First-principles data

adsorbed RuH2 on the Ru/Si-terminated (110) surface of CsCl-type RuSi
functional: rev-vdW-DF2
shortest bond from adsorbate Ru to surface Si: 2.26 Å
shortest bond from adsorbate Ru to surface Ru: 2.74 Å
shortest bond from adsorbate H to surface Ru: 1.79 Å
Ru-H bond length within the adsorbate: 1.80 Å